Calculated properties

Q: What does HSE06 on r2SCAN geometries give for an O atom (bonded to 1 In, 1 Ga and 1 Zn; 3.00 Å from the defect) at an O vacancy holding one H (charge -1; as H on metal; the missing O was bonded to 2 Ga and 2 Zn; nearest metals Zn at 1.3 Å, Zn at 1.6 Å, Ga at 2.3 Å, In at 2.8 Å and Ga at 3.2 Å) in a-InGaZnO4 obtained at a quenching rate of 3 K ps⁻¹ (remark: such values missed their lab check; a learned potential made the glass; it may ionize in a larger cell; metals trap two of the electrons, and in HSE06 such forms are almost never as stable as charge +1)?
A: The quadrupole coupling C_Q of ¹⁷O is 5.50 MHz.